gas-phase reaction BMe2Cl → BMe2 + Cl / PBE0-D3(BJ) / B-Cl distance to the leaving ligand in the reactant: 1.772 Å / total Wiberg-Mayer bond order to the leaving ligand: 1.20 / relaxed force constant of the bond that breaks: 308 N/m / Bader charge on the leaving ligand in the reactant: -0.73 e / electronic dissociation energy to unrelaxed fragments: 527 kJ/mol